Calculated properties

non-SCC DFTB (tight binding) run on rutile-type SiO2 finished: energy relative to the P6422 structure = 160.7 meV/atom